First-principles data

crystal, symmetry, case, functional, remark, result
Nb, -, "(110) film, about 12 Å thick, with V for the outermost Nb", DFT (PBE), -, density of electronic states g(E) within roughly 0.2 eV on either side of the Fermi level 1.369 states/eV per atom; spin polarization around the Fermi energy -12.48 %; largest single-site spin moment (m_max) 1.142 Bohr magnetons
Pt2Ni3Cu, -, "(001) surface slab, about 12 Å thick ({101} on the underlying tetragonal axes), with Pd for the outermost Ni", DFT (PBE), doubtful, density of electronic states g(E) within roughly 0.2 eV on either side of the Fermi level 1.459 states/eV per atom
VSn2S6, C2/m, "sheet, 2 layers", PBE+D3(BJ), doubtful, density of electronic states g(E) within roughly 0.2 eV on either side of the Fermi level 0.243 states/eV per atom; spin polarization around the Fermi energy 88.83 %
monoclinic HfSnSe4, P2/m, -, PBE+D3(BJ), -, density of electronic states g(E) within roughly 0.2 eV on either side of the Fermi level 0.224 states/eV per atom
Ta2AsP, Imm2, "(010) surface, 6.8 Å film", DFT (PBE), -, density of electronic states g(E) within roughly 0.2 eV on either side of the Fermi level 0.503 states/eV per atom
orthorhombic AgPAsI, Pmm2, -, DFT (PBEsol), -, density of electronic states g(E) within roughly 0.2 eV on either side of the Fermi level 0.370 states/eV per atom; Fermi velocity averaged over the Fermi surface 7.023 10⁵ m/s
MnS, Fm-3m, "(001) surface, 9.9 Å film", DFT-LDA, not the ground state, density of electronic states g(E) within roughly 0.2 eV on either side of the Fermi level 0.791 states/eV per atom; spin polarization around the Fermi energy -33.53 %; largest single-site spin moment (m_max) 3.716 Bohr magnetons
trigonal Pt2Se3Te, P3m1, "two-dimensional (2D) nanosheet, 3 layers", PBE+D3(BJ), -, density of electronic states g(E) within roughly 0.2 eV on either side of the Fermi level 0.271 states/eV per atom